DFT results

CaPb7(311) surface [Fm-3m, No. 225] / r2SCAN meta-GGA / γ_surf 0.41 J/m²
MnFe2Co3 [P4/mmm, No. 123] / OFR2 / cell volume per atom 11.3 Å³ per atom
Sc5Se2 [C2/c], (31-1) surface / r2SCAN meta-GGA / γ_surf 1.12 J/m²
FeGe [C2/m] / PBEsol+DMFT at 600 K with a fixed double counting / magnetic-ion character at the poorer band edge in DMFT, set to 0 if gapless or if a wide band determines the gap 0.00 %